Simulation summary

Crystal & Space group & System & Method & Remark & Result \\
\hline
a-SiCN:H (21 at.% H, Si$_{46}$N$_{32}$C$_{26}$H$_{28}$) & - & one HF molecule, most favorable site in one cell, center to nearest glass atom 2.22 Å before insertion, shortest contact after insertion 1.60 Å for H–N & r²SCAN on r²SCAN+rVV10 geometries & not checked against measurements; the glass is a bond-switching model; for the intact gas, which may also react with the glass & solution energy (relative to the free gas, negative if bound) -0.62 eV \\
cadmium interstitial in hydrogenated silicon nitride glass (SiN:H), 20 at.% hydrogen & - & q = +1, midgap Fermi level, mean over the most stable site in each supercell & HSE06 on r²SCAN geometries & not checked against measurements; the glass is a bond-switching model; the guest binds to a flaw of the glass in some cells & solution energy referenced to the isolated Cd atom 1.25 eV \\
an extra Na atom in amorphous silicon oxycarbide with 9% C and no H & - & charge +1, Fermi level at mid-gap, mean over cells' lowest sites & DD-PBE0 on r²SCAN geometries & not checked against measurements; the glass is a bond-switching model & solution energy referenced to the isolated Na atom -2.94 eV \\
CoSi & P2$_1$3, no. 198 & one C atom captured by the Si monovacancy, 7 Co around C, vacancy creation plus C insertion, diamond and elemental Si reservoirs & PBEsol on rescaled r²SCAN geometries & not checked against measurements & E$_{sol}$ (no ZPE) 4.09 eV \\
NiAl & Pm-3m & interstitial N, most stable site, N taken from NH3 with release of H2 & RPBE on rescaled r²SCAN geometries & not checked against measurements & E$_{sol}$ (no ZPE) 2.67 eV; heat of solution with the ZPE correction calculated in r2SCAN 2.26 eV \\
hydrogenated amorphous carbon (a-C:H) with 36% H (modelled as C96H54) & - & one N2 molecule, at one cell's lowest site, centred 2.15 Å from the nearest atom of the undisturbed glass, closest contact N to H 2.16 Å & PBE0-D3(BJ) on r²SCAN+rVV10 geometries & not checked against measurements; the glass is a bond-switching model; for the intact gas, which may also react with the glass & solution energy (relative to the free gas, negative if bound) 0.34 eV \\
amorphous SiBCN containing 8 atomic percent hydrogen (modeled as Si$_{28}$B$_{24}$N$_{54}$C$_8$H$_{10}$) & - & one NH3 molecule, most favorable site in one cell, center to nearest glass atom 1.83 Å before insertion, shortest contact after insertion 1.88 Å for N–Si & r²SCAN on r²SCAN+rVV10 geometries & not checked against measurements; the glass is a bond-switching model; bonds of the glass change; for the intact gas, which may also react with the glass; counted from a lower form of the glass & solution energy (relative to the free gas, negative if bound) -2.24 eV \\
porous OSG (SiCOH) with CH3/Si = 2/3 (Si$_{27}$C$_{18}$O$_{45}$H$_{54}$ cell) & - & one N2 molecule, most favorable site in one cell, center to nearest glass atom 3.05 Å before insertion, shortest contact after insertion 2.83 Å for N–H & r²SCAN on r²SCAN+rVV10 geometries & not checked against measurements; the glass is a bond-switching model & solution energy (relative to the free gas, negative if bound) -0.04 eV \\
interstitial Ir in amorphous Si$_3$N$_4$ & - & q = -1, midgap Fermi level, mean over the most stable site in each supercell & PBEsol on r²SCAN geometries & not checked against measurements; a learned potential made the glass; the guest binds to a flaw of the glass in some cells; the glass settled further in some cells; this method may prefer other sites & formation energy with μ_Ir = E(bulk Ir) 1.90 eV; solution energy referenced to the isolated Ir atom -6.48 eV \\
TiSi$_2$ & Fddd, no. 70 & one N atom captured by the Si monovacancy, N coordinated by 1 Si and 3 Ti, vacancy formation energy included, N referenced to N$_2$ gas and removed Si to elemental Si & r²SCAN & not checked against measurements & E$_{sol}$ (no ZPE) 1.90 eV; solution energy E$_{sol}$ including zero-point energy 1.91 eV \\
RuTi & Pm-3m & Mo on Ti's site, rich limits set by the pure elements or spontaneous vacancies, ignoring other compounds & r²SCAN & not checked against measurements & Mo impurity formation energy in the Ru-rich limit, referenced to bulk Mo 0.48 eV; Mo impurity formation energy in the Ti-rich limit, referenced to bulk Mo 2.17 eV \\
interstitial Mo in amorphous AlN & - & q = +3, midgap Fermi level, mean over the most stable site in each supercell & DD-PBE0 on r²SCAN geometries & not checked against measurements; a learned potential made the glass & solution energy referenced to the isolated Mo atom -1.77 eV \\
carbon-doped oxide (SiCOH) with one CH3 per Si (amorphous Si$_{22}$C$_{22}$O$_{33}$H$_{66}$ model) & - & one CH4 molecule, energetically preferred site in one glass model, centered 2.07 Å from the nearest atom of the unperturbed network, closest approach H–H at 2.50 Å & rev-vdW-DF2 on r²SCAN+rVV10 geometries & not checked against measurements; the glass is a bond-switching model & solution energy (relative to the free gas, negative if bound) -0.22 eV \\
Si$_2$N$_2$O with an amorphous structure & - & one Ne atom, most favorable site in one cell, center to nearest glass atom 2.73 Å before insertion, shortest contact after insertion 2.76 Å for Ne–N & PBE0-D3(BJ) on r²SCAN+rVV10 geometries & not checked against measurements; a learned potential made the glass & solution energy (relative to the free gas, negative if bound) 0.02 eV \\
RhAl & Pm$\bar{3}$m, no. 221 & one B atom captured by the Al monovacancy, B with 4 Rh and 1 Al neighbors, incl. vacancy formation, μ_B from α-rhombohedral B, μ_Al from pure Al & r²SCAN+rVV10 on rescaled r²SCAN geometries & not checked against measurements & E$_{sol}$ (no ZPE) 3.24 eV \\
interstitial Sr in organosilicate glass (SiCOH) with CH$_2$ making up a quarter of the inter-silicon bridges & - & q = +2, midgap Fermi level, mean over the most stable site in each supercell & r²SCAN & not checked against measurements; the glass is a bond-switching model & formation energy with μ_Sr = E(bulk Sr) -1.06 eV; solution energy referenced to the isolated Sr atom -2.89 eV \\
Ru & P63/mmc & interstitial O, most stable site, O next to 4 Ru, O taken from H2O with release of H2 & r²SCAN+rVV10 on rescaled r²SCAN geometries & the same calculation in r2SCAN missed its lab check on heats of solution & E$_{sol}$ (no ZPE) 3.61 eV; heat of solution with the ZPE correction calculated in r2SCAN 3.43 eV \\
WN & Pm$\bar{3}$m, no. 221 & substitutional nickel impurity at the tungsten site (Ni$_{\mathrm{W}}$), element-rich limits at μ$_i$ = μ$_i$(pure element) or where a vacancy formation energy reaches zero, other compounds neglected & optB86b-vdW on r²SCAN geometries & not checked against measurements & Ni impurity formation energy in the W-rich limit, referenced to bulk Ni 2.48 eV; Ni impurity formation energy in the N-rich limit, referenced to bulk Ni 1.39 eV \\
a-SiO$_2$ after densification & - & one CH4 molecule, most favorable site in one cell, center to nearest glass atom 2.68 Å before insertion, shortest contact after insertion 2.35 Å for H–O & r²SCAN+rVV10 & not checked against measurements; the glass is a bond-switching model & solution energy (relative to the free gas, negative if bound) 0.03 eV; ΔZPE of dissolution 0.11 eV \\
RuAl & Pm-3m & interstitial N, most stable site, N next to 2 Al and 4 Ru, N taken from N2 gas & r²SCAN & not checked against measurements & E$_{sol}$ (no ZPE) 0.44 eV; solution energy E$_{sol}$ including zero-point energy 0.48 eV \\
an extra Ru atom in porous organosilicate glass (SiCOH) with two methyl groups to three Si & - & charge -1, Fermi level at mid-gap, mean over cells' lowest sites & r²SCAN+rVV10 on r²SCAN geometries & not checked against measurements; the glass is a bond-switching model & formation energy with μ_Ru = E(bulk Ru) 6.15 eV; solution energy referenced to the isolated Ru atom -0.53 eV \\
Si$_{28}$B$_6$P$_4$O$_{75}$ model of BPSG with three B and two P for every 14 Si & - & one CO2 molecule, most favorable site in one cell, center to nearest glass atom 2.8 Å before insertion, shortest contact after insertion 2.82 Å for C–O & rev-vdW-DF2 on r²SCAN+rVV10 geometries & not checked against measurements; the glass is a bond-switching model & solution energy (relative to the free gas, negative if bound) -0.38 eV \\
an extra Mg atom in phosphosilicate glass with one P to eight Si & - & charge +2, Fermi level at mid-gap, mean over cells' lowest sites & r²SCAN+rVV10 on r²SCAN geometries & not checked against measurements; the glass is a bond-switching model & formation energy with μ_Mg = E(bulk Mg) -0.75 eV; solution energy referenced to the isolated Mg atom -2.56 eV \\
hydrogenated amorphous silicon nitride (SiN:H) with 20% H (modelled as Si44N62H26) & - & one H2O molecule, at one cell's lowest site, centred 2.12 Å from the nearest atom of the undisturbed glass, closest contact H to N 1.88 Å & r²SCAN+rVV10 & not checked against measurements; the glass is a bond-switching model; for the intact gas, which may also react with the glass & solution energy (relative to the free gas, negative if bound) -0.43 eV; ΔZPE of dissolution 0.10 eV \\